First-principles data

Task: estimate the r2SCAN result for zirconium telluride (Zr2Te) (Pnma).
Answer: average Bader volume per Zr atom 19.4 Å3 and average Bader volume per Te atom 30.3 Å3

Q: What does r2SCAN give for rhodium platinum phosphide (RhPtP) (F-43m)?
A: The average Bader volume per Rh atom is 14.9 Å3, the average Bader volume per Pt atom is 17.6 Å3 and the average Bader volume per P atom is 11.4 Å3.

Q: What does r2SCAN+rVV10 give for RbNa5Te3 (Cmcm)?
A: The average Bader volume per Rb atom is 33.5 Å3, the average Bader volume per Na atom is 11.0 Å3 and the average Bader volume per Te atom is 68.5 Å3.

Task: estimate the r2SCAN+rVV10 result for barium lutetium silver telluride (BaLuAgTe3) (Cmcm).
Answer: average Bader volume per Ag atom 21.6 Å3, average Bader volume per Ba atom 28.1 Å3, average Bader volume per Lu atom 16.0 Å3 and average Bader volume per Te atom 40.7 Å3

Q: What does r2SCAN give for GaLaTeO6 (P-31c)?
A: The average Bader volume per La atom is 19.3 Å3, the average Bader volume per Ga atom is 7.0 Å3, the average Bader volume per Te atom is 8.4 Å3 and the average Bader volume per O atom is 14.3 Å3.

Q: What does r2SCAN+U give for manganese fluoride (MnF3) (P-1)?
A: The average Bader volume per Mn atom is 7.5 Å3 and the average Bader volume per F atom is 14.5 Å3.

Q: What does r2SCAN+rVV10 give for Rb3BAs2 (C2/c)?
A: The average Bader volume per Rb atom is 30.4 Å3, the average Bader volume per B atom is 16.1 Å3 and the average Bader volume per As atom is 46.6 Å3.

Q: What does r2SCAN+rVV10 give for RhTe6Cl3 (R-3c)?
A: The average Bader volume per Rh atom is 17.5 Å3, the average Bader volume per Te atom is 30.1 Å3 and the average Bader volume per Cl atom is 30.7 Å3.